Compound	Symmetry	Method	Remark	Enthalpy of mixing ΔH$_{mix}$ from the P63/mmc end members TiO$_{2}$ and SnO$_{2}$ [meV per atom]
TiSnO4	P63mc	LDA+U	doubtful: it includes the strain energy of another functional's geometry	-33.03
TiSn$_{3}$O$_{8}$	P3m1	MACE-MPA-0 (machine-learned potential)	doubtful: the cell and its end members may not have kept one structure	-23.70